According to r²SCAN + Kubo-Greenwood on PBEsol geometries, S randomly substituted for Si in orthorhombic NiSi [Pnma] (6.2 defects per 100 lattice sites, i.e. 12% of the Si sublattice, static lattice, directionally averaged) has a ρ0 of 75.1 micro-ohm cm and a specific residual resistivity of the defects ρ0/c of 12 μΩ cm per % of sites.
According to r²SCAN + Kubo-Greenwood on PBEsol geometries, Ir randomly substituted for Rh in cubic Rh [Fm-3m] (defect-to-lattice-site ratio 5.8:100, frozen ions, orientationally averaged) (remark: the extrapolation to zero broadening is over 20% unsure; may be somewhat high, as the method gives the perfect crystal a resistivity too; spin-orbit coupling, which is left out, would probably raise it) has a ρ0 of 1.2 micro-ohm cm and a specific residual resistivity of the defects ρ0/c of 0.21 μΩ cm per % of sites.
At the r²SCAN + Kubo-Greenwood on PBEsol geometries level, Re randomly substituted for Al in cubic Al₃Sc [Pm-3m] (12.0 defects per 100 lattice sites, i.e. 16% of the Al sublattice, static lattice, directionally averaged) shows a ρ0 of 162 micro-ohm cm and a specific residual resistivity of the defects ρ0/c of 13 μΩ cm per % of sites.
At the LDA + Kubo-Greenwood on PBEsol geometries level, In randomly substituted for Ru in cubic RuAl [Pm-3m] (11.8 defects per 100 lattice sites, i.e. 24% of the Ru sublattice, static lattice, directionally averaged) shows a ρ0 of 111 micro-ohm cm and a specific residual resistivity of the defects ρ0/c of 9.4 μΩ cm per % of sites.